## rutile SnO2 [P42/mnm], Ta on Sn's site next to Zn on Sn's site, charge 0, spin 1/2, about Cs symmetry, nucleus: Sn with 6 O at 2.05 to 2.08 Å, 4.8 Å from the atom with the most spin, mean of 2 alike
HSE06 results
remark: the isotropic part lacks core polarization
isotropic ¹¹⁹Sn hyperfine coupling constant A_iso: 12.3 MHz
anisotropic ¹¹⁹Sn hyperfine coupling constant b (A∥ = a + 2b): -0.81 MHz

## monoclinic gallium sesquioxide, Sn_Ga-Fe_Ga, charge +1, spin 5/2, on the Ga site with 6 O at a mean 2.00 Å and the Ga site with 6 O at a mean 2.00 Å, about C1 symmetry, nucleus: Sn with 6 O at 2.01 to 2.10 Å, part of the defect, 3.19 Å from the atom with the most spin
DD-PBE0 on HSE06 geometries results
remark: the isotropic part lacks core polarization
isotropic ¹¹⁹Sn hyperfine coupling constant A_iso: 2.30 MHz
anisotropic ¹¹⁹Sn hyperfine coupling constant b (A∥ = a + 2b): -0.81 MHz